DFT results

HSE06 on r2SCAN geometries gives an O atom (neighbours Ga at 1.85 Å (which has 4 O), Zn at 1.96 Å (3 O), Ga at 1.97 Å (5 O); 3.08 Å from the defect) at an O vacancy holding one H (charge 0; as H on metal; the missing O was bonded to 2 In and 2 Zn; nearest metals In at 2.0 Å, Zn at 2.2 Å, Zn at 2.2 Å, In at 2.2 Å and Ga at 2.7 Å) in low-density a-InGaZnO4 model with ρ = 5.24 g·cm⁻³ (remark: a learned potential made the glass; it may ionize in a larger cell; this form is never the stable one in HSE06) a s-orbital spin population in the atom's PAW sphere of 0.008 electrons and a p component of the local spin magnetization in the PAW sphere of 0.060 electrons. r²SCAN gives a Ga atom (neighbours O at 1.84, 1.87, 1.92, 1.97 and 2.06 Å; nearest metal Ga at 2.76 Å; 4.27 Å from the defect) at interstitial H (charge 0; as unbonded H; nearest metals Zn at 2.4 Å, Ga at 2.6 Å, Ga at 2.7 Å, Ga at 2.7 Å and Ga at 2.8 Å) in non-crystalline Ga-Zn oxide of metal composition Ga:Zn = 5:1 (remark: a learned potential made the glass; this form is never the stable one in HSE06) a s-orbital spin population in the atom's PAW sphere of 0.001 electrons, a p component of the local spin magnetization in the PAW sphere of 0.002 electrons and a d contribution to the atomic spin moment inside the PAW sphere of 0.001 electrons.